Calculations on Sn3Ge4C [P3m1] (-1% uniaxial strain along [0001]) with HSE03 yield a density of states within about 0.2 eV of the Fermi level of 0.093 states/eV per atom, an energy relative to the unstrained cell of 1.079 meV/atom and a uniaxial stress, positive in tension of -1.480 GPa.